Simulation summary

formula  symmetry  system  method  remark  result
InBa2O3F  P4/nmm, #129  In(Ba), Wyckoff position 2c at (0.25, 0.25, 0.38), growth conditions giving the defect its lowest formation energy  r2SCAN with HSE06 band edges  further charges may be stable  E_f(q = +1, EF = E_VBM) -1.01 eV; E_f(q = 0, EF = E_VBM) 1.24 eV; E_f(q = -1, EF = E_VBM) 3.29 eV
MgGeN2  I-42d  N on Ge's site  r2SCAN with HSE06 band edges  -  unpaired electron number in the q = +1 state 0.00; unpaired electron number in the q = 0 state 1; unpaired electron number in the q = -1 state 0.00